Calculated properties

When Lu₂IrNi₃ in R3̄m, #166 is calculated with DFT-r2SCAN (remark: without LO-TO splitting), the highest phonon wavenumber at q = 0 (without LO–TO splitting) is 284 cm-1. When zincite (zinc monoxide) (sheared by +5.4% between the [11̄00] and [112̄0] axes) is calculated with PBEsol on HSE06 bands with spin–orbit coupling, the one-third of the trace of the electron mobility tensor at room temperature is 337.6 cm²/(V s). When ZnO (P63mc) is measured, the electron mobility is 190 cm²/(V s) (9e+16 carriers per cm³, 298 K, Hall mobility, n-type, before plasma treatment, van der Pauw). When Mg₃Hg₃Se₅Te in P3m1, #156 is calculated with PET-OMAD-S (machine-learned potential), the bulk modulus B_0 is 45 GPa. We ran DFT (LDA) on K₂AgSb in Cmcm, #63 (uniaxial [100] strain of -0.75%) and found that its computed band gap is 1.0 eV. When Sn₃SSe₅ in P3m1, #156 (at 2 GPa) is calculated with rVV10 (remark: without LO-TO splitting), the highest phonon wavenumber at q = 0 (without LO–TO splitting) is 284 cm-1. When NbPtGe in P6₃mc, #186 is calculated with DFT-HSE06, the bulk modulus B_0 is 191 GPa. We ran MS-B86bl on Y₆ZnAg in I4/mmm, #139 and found that its density of states N(E) averaged over approximately E_F ± 0.4 eV is 1.340 states/eV per atom and its mixing energy relative to Y₃Zn and Y₃Ag in the P4/mmm structure is 1.426 meV atom⁻¹. When Mg₂Cd₃S₃Se₂ in R3m, #160 (biaxially strained by +3% in the (0001) plane) is calculated with DFT-HSE06, the volume is 27 Å³/atom. We ran DFT-PBEsol on Lu6NbO12 in R-3 and found that its heat of formation is -3.4 eV atom⁻¹. We ran DFT-r2SCAN on BeHgMgTe₃ in Imm2, #44 and found that its m_h* (harmonic average over directions) is 0.286 m_0. We ran DFT-PBEsol on B19 WIr (+1.6% (001) biaxial strain, out-of-plane dimension fixed) (remark: without LO-TO splitting) and found that its highest phonon wavenumber at q = 0 (without LO–TO splitting) is 178 cm-1. We ran DFT-r2SCAN on TiRuAl2 in F-43m and found that its volume is 14 Å³/atom. When ScZrAl in P4/nmm, #129 is calculated with DFT-HSE06, the wavenumber of the lowest-lying optical phonon at the Brillouin zone centre (negative if imaginary) is 98.46 cm-1. We ran DFT-PBEsol on HfNb₃Mo₂N₆ in P3m1, #156 and found that its wavenumber of the lowest-lying optical phonon at the Brillouin zone centre (negative if imaginary) is 59.04 cm-1, its basal-plane ρ_e-ph at room temperature is 43.23 uOhm cm, its phonon resistivity ρ_ph parallel to c at room temperature is 825.8 uOhm cm, its electron-phonon coupling constant λ is 0.922 and its mean free path l_e of conduction electrons at room temperature is 2.759 nm. When CsAgPo in P4/nmm (+3% biaxial strain in the (001) plane, other dimensions held) is calculated with PET-MAD-S 1.6 (machine-learned potential), the wavenumber of the lowest-lying optical phonon at the Brillouin zone centre (negative if imaginary) is 14.69 cm-1. We ran HISS on Ag3PdCu2Sn2 in Amm2 (remark: doubtful: differences from other cells or methods may come from unequal k-meshes, smearings or other settings) and found that its density of states N(E) averaged over approximately E_F ± 0.2 eV is 0.265 states/eV per atom.